With r²SCAN, we obtain for Ti₃Li₅O₈ (#166) a V/N of 8.8 Å³ per atom.
With the study of a defect in DD-RSH-CAM (with r2SCAN+rVV10's lattice and size correction), we obtain for a H interstitial defect in white phosphorus (#2) a defect acceptor level above the VBM (DD-RSH-CAM) of 2.95 eV, a min(ET − EV, EC − ET) for the deepest defect level in DD-RSH-CAM of 1.81 eV, an interstitial H donor level below the CBM (DD-RSH-CAM) of 2.72 eV and a DD-RSH-CAM defect formation energy of the +1 hydrogen interstitial at the valence band edge (relative to gaseous H₂) of -0.10 eV.
With r²SCAN, we obtain for Ba8ZrNb19O36 (P4/mmm) an elastic shear modulus of 115 GPa and an E-modulus of 288 GPa.
With r²SCAN, we obtain for Ga₃Fe₅Ge₂ (#12) a formation energy per atom of 0.07 eV/atom.
With the study of adsorption in BEEF-vdW (on RPBE's structures), we obtain for CuGeSbSe(0001) (#160) a σ(E_ads) of COOH from the BEEF-vdW ensemble of 0.22 eV, a σ_BEEF-vdW(ΔE_ads(COOH) − ΔE_ads(HCOO)) of 0.11 eV and a σ(E_ads) of HCOO from the BEEF-vdW ensemble of 0.26 eV.
With r²SCAN, we obtain for Ti2FeIrSb2 (R3m) a bulk modulus B0 of 131 GPa.
Calculations on Al₄CaSrO₈(211) (#44) with r²SCAN yield an E_surf of 1.57 J/m2.
Calculations on Y5Cu2Te2 (Cmce) with r2SCAN+rVV10 yield a largest atom-resolved magnetic moment of 0.09 Bohr magnetons, a μ0M of 0.04 T and a spin polarization ratio at the Fermi energy (absolute value) of 22 %.
With r2SCAN+rVV10, we obtain for AgGa₃N₂₀O₅₆(011) (#1) an E_surf of 0.18 J/m2.
Calculations on CdMn7O12 (Im-3) with r²SCAN yield a bulk modulus B0 of 216 GPa.
Calculations on Ba6GeO8 (Fm-3m) with HSE06 yield a computed Eg (direct) of 2.14 eV.
Calculations on Sc₂Cu₂Ba₄O₉ (#69) with r²SCAN yield a bulk modulus B0 of 103 GPa.
Calculations on Ti3GeO8 (C222) with r²SCAN (remark: no self-trapped carrier was found) yield an EST (electron) of 0.00 eV and a self-trapping energy EST of an electron polaron on a metal or metalloid atom of 0.00 eV.
Calculations on Fe7Tc(AsO4)8 (Pm) with r2SCAN+U yield a V/N of 12.5 Å³ per atom.
With HSE06, we obtain for Cs₂GeTe₃O₁₂ (#166) a computed Eg (direct) of 2.76 eV, a computed band gap with SOC of 2.46 eV, a mass per unit volume of 5.99 g/cm3 and a ΔE vs. competing phases of -55 meV/atom.
Calculations on Te₁₇Se₁₂(011) (#1) with r2SCAN+rVV10 (remark: may be polar) yield an E_surf of 0.28 J/m2.
With r2SCAN+rVV10, we obtain for B20 RuGe (#198) a degree of elongation of the equilibrium particle shape of 1, a flatness of the Wulff construction of 1, an average surface energy of the equilibrium crystal shape of 2.123 J/m2 and a formation energy of a 5 nm nanoparticle of -0.050 eV/atom.
With r2SCAN+rVV10, we obtain for CrMgN₂ (#166) a mass per unit volume of 4.75 g/cm3, a ΔE vs. competing phases of 13 meV/atom, a cohesive energy (E_coh) of 4.70 eV/atom and a Fermi-level density of states of 0.25 per eV per atom.
With r2SCAN+rVV10, we obtain for barium monogermanide (BaGe) (#63) a magnetic moment per atom of 0.00 μ_B/atom.
Calculations on YNaSe₂ (#166) with r2SCAN+rVV10 yield an elastic shear modulus of 30 GPa and an E-modulus of 73 GPa.
With HSE06, we obtain for Ba2YInTe5 (Cmc21) a formation energy per atom of -1.53 eV/atom.
Experiment gives Cu2O(SO4) (C2/m) a formation enthalpy of -1.213 eV/atom (single crystal, 298 K). Calculations on dolerophanite (copper oxysulfate) with r2SCAN+U yield a formation energy per atom of -1.19 eV/atom.
With r²SCAN, we obtain for CuEr₄S₃(201) (#65) a work function of 2.97 eV.
Calculations on CaMn2F6 (P42/mnm) with r²SCAN yield a mass per unit volume of 3.50 g/cm3, a ΔE vs. competing phases of 33 meV/atom and a cohesive energy (E_coh) of 4.85 eV/atom.